crystal	space group	method	result
Zr2Pd9Te	P4/mmm	DFT (r2SCAN)	mean Bader basin volume V_Bader of Zr 12.3 Å³; mean Bader basin volume V_Bader of Pd 16.7 Å³; mean Bader basin volume V_Bader of Te 20.6 Å³
La6As3P2Te	#12	r2SCAN+rVV10	reflectivity (450 nm) 32 %; reflectivity (550 nm) 31 %; reflectivity (633 nm) 33 %; reflectivity (650 nm) 33 %